DFT results

compound & symmetry & case & functional & remark & E$_{surf}$ [J m⁻²] \\
\hline
O1-lithium titanium disulfide (10-13) & - & - & r2SCAN+rVV10 & - & 0.74 \\
BeHgTe2(100) surface & I-42d & - & r2SCAN+rVV10 & - & 0.51 \\
SmSc(BO3)2 & R-3 & (01-12) surface & DFT-r2SCAN & - & 0.92 \\
MgTi2O4 & Cmcm & (130) surface & r2SCAN+rVV10 & - & 1.49 \\
Sc5Ga2Sb & Cmcm & (110) surface & r2SCAN+rVV10 & - & 1.51 \\
PbPo & Fm-3m & (110) surface & DFT-r2SCAN & - & 0.26 \\
Ba3Cu4As4 & C2/m & (401) surface & DFT-r2SCAN & perhaps lowered by a distortion & 0.65 \\
ordered Ta$_{0.5}$Nb$_{0.5}$O$_{2}$ (1 0 0) & I4$_{1}$md, No. 109 & - & DFT-r2SCAN & - & 1.07 \\